Computed values

r2SCAN predicts that Ru₂TaSi [I4/mmm] has a reflectivity (450 nm) of 54 %, a reflectivity (550 nm) of 50 %, a reflectivity (633 nm) of 47 % and a reflectivity (650 nm) of 47 %. r2SCAN predicts that TiW2Rh9 [P4/mmm] has a second-order elastic constant C11 of 459 GPa, a second-order elastic constant C12 of 203 GPa, a second-order elastic constant C13 of 203 GPa, a second-order elastic constant C33 of 450 GPa, a second-order elastic constant C44 of 201 GPa and a second-order elastic constant C66 of 209 GPa. r2SCAN+rVV10 predicts that Cd3ZnBr8 [R-3m] has an effective mass of electrons in the (001) plane of 0.28 m_e and a me* along c of 0.31 m_e. r2SCAN gives Ca₃Ag₂AuIn₃ [P6̄2m] a Vzz at the In nucleus of -5.13 ×10²¹ V/m², a (Vxx − Vyy)/Vzz at the In site of 0.41, a magnitude of the In quadrupole coupling constant of 95.7 MHz and a frequency of the uppermost In NQR line of 15.7 MHz. r2SCAN gives PrCo₂Ga [P2/m] an electronic DOS at the Fermi energy of 0.44 per eV per atom. r2SCAN+rVV10 gives C₁₂H₉F₃N₂Si [P1̄] an average net Bader charge per N atom of -0.59 e, an average net Bader charge per H atom of 0.08 e, an average net Bader charge per Si atom of 3.25 e, an average net Bader charge per C atom of -0.01 e and an average net Bader charge per F atom of -0.87 e. r2SCAN+rVV10 gives BiSbTe [Pnma] an occupied Sb 5p band centre relative to EF of -2.75 eV, a tellurium 5s occupation number per atom of 1.9, an occupied Te 5s band centre relative to EF of -11.11 eV, a tellurium 5p occupation number per atom of 4.3 and an occupied Te 5p band centre relative to EF of -2.63 eV. r2SCAN gives Hf₂Mn [Fd3̄m] a heat of formation of -0.06 eV per atom. r2SCAN+U gives ScInW₂O₈ [P3̄m1] a m*h,∥c of 1.8 m_e. r2SCAN gives Ba₄RhSbO₈ [Cmmm] a mean Bader atomic volume of barium of 23.2 Å3, a mean Bader atomic volume of rhodium of 11.9 Å3, a mean Bader atomic volume of antimony of 8.6 Å3 and a mean Bader atomic volume of oxygen of 13.5 Å3. r2SCAN predicts that TlMgIO₆ [P312] has an energy above the ground-state hull of 0.0 meV per atom, a cohesive energy (E_coh) of 3.52 eV per atom, a mass density of 6.87 g cm⁻³ and a DFT+SOC formation energy of -1.045 eV per atom. r2SCAN predicts that Y3SiS2 [Immm] has a volume per atom of 22.6 Å³ per atom. r2SCAN predicts that Tb3Mn2C6 [P63/m] has an electronic DOS at the Fermi energy of 0.19 per eV per atom. r2SCAN predicts that V₁₂Pt₃Al [Pmmm] has a largest on-site spin moment (sphere-integrated) of 0.37 μB. r2SCAN gives MoMn2Pd9 [P4/mmm] a mean Bader atomic volume of molybdenum of 13.2 Å3, a mean Bader atomic volume of manganese of 11.1 Å3 and a mean Bader atomic volume of palladium of 15.9 Å3. r2SCAN gives La₆AgSn [I4/mmm] an average net Bader charge per La atom of 0.46 e, an average net Bader charge per Ag atom of -1.17 e and an average net Bader charge per Sn atom of -1.60 e.